First-principles data

Formula  Symmetry  Case  Functional  Remark  Result
ZrO2 with the monoclinic P21/c structure, Eu acceptors on 6.25% of the cation sublattice, O-site vacancies (1.56%) providing charge compensation  -  stress-free, one quasi-random Zr30Eu2O63 cell  DFT (PBEsol)  not checked against measurements  energy relative to the polar o-phase (Pca2_1) -39.3 meV per formula unit
wurtzite gallium mononitride  -  complex of a Mn atom occupying a Ga lattice site and a Be atom occupying a Ga lattice site, charge +1, spin 1, about Cs symmetry, nucleus: Mn with 4 N at 1.72 to 1.84 Å, part of the defect and with the most spin  HSE06 hybrid DFT  -  net unpaired spin inside the atomic Voronoi polyhedron 2.204 electrons; s-orbital spin population in the atom's PAW sphere 0.015 electrons; p-orbital spin population in the atom's PAW sphere -0.005 electrons; d contribution to the site's PAW-sphere spin magnetisation 2.163 electrons
entrance-channel complex for gas-phase formation of Rh(GeH3)(CO)4 from RhH(CO)4 and GeH2 by insertion  -  singlet  PW6B95-D3(BJ)//ωB97X-D3(BJ)  not checked against measurements  298 K enthalpy referenced to the isolated reactants -59.8 kJ/mol
bare monoclinic ZrO2(-111)  -  etch step *OH + *OH → *O + H2O(g) (H2O forming from OH and a neighbouring OH; once the site has reacted with 2 HF), 1.33 nm² cell  HSE06-D3(BJ)//r2SCAN+rVV10  not checked against measurements; a better way to the gas may need less; the initial surface may have a lower form  overall activation energy with desorption included, taken as the largest climb from any state to a later one 2.85 eV
amorphous Ga2O3 (a-Ga2O3)  -  O atom (bonded to 3 Ga; 2.86 Å from the defect) (the higher in coupling of 2 such) at interstitial H (charge +1; as a hydroxyl; nearest metals Ga at 2.3 Å, Ga at 2.4 Å, Ga at 2.4 Å, Ga at 2.5 Å and Ga at 2.9 Å)  LAK on r2SCAN geometries  such values missed their lab check; a learned potential made the glass  C_Q(¹⁷O) 4.89 MHz
sphalerite zinc telluride  -  complex of a P atom occupying a Te lattice site and a Cl atom occupying a Te lattice site, charge 0, Cs symmetry, local vibrational mode: the 2nd highest of 9  RPBE at r2SCAN's lattice  -  harmonic wavenumber for a supercell of 64 lattice sites with single-k-point sampling 346 1/cm
SiH3SiH2 adsorbed on Nb-precovered (16.9 nm⁻²) Si-terminated NbSi2(10-12)  -  1.53 nm² cell  optB88-vdW//rev-vdW-DF2  the same calculation in rev-vdW-DF2 missed its lab check on clean surfaces; the surface itself rearranges; the layer rearranges into a lower form than its reference; an adsorbed state may be short-lived; the layer is metastable  formation energy referenced to gas-phase SiH4 and H2 -2.77 eV
MgO  Fm-3m  Ni on Mg's site, net spin 2 μB at charge 0 and 1 μB at charge -1  HISS  such barriers missed their lab check, and real ones can be far lower  ΔEb for electron capture, q = 0 (classical, from potential energy curves along the configuration coordinate) 0.01 eV; activation barrier for capture of an electron at charge 0, Marcus model 0.01 eV